{"compound": "Al2InBNP3", "space_group": "Cm", "method": "DFT (LDA)", "remark": "doubtful: it includes the strain energy of another functional's geometry", "Al3BNP3–In3BNP3 mixing energy (Cm endmembers as reference) [meV atom⁻¹]": -57.00}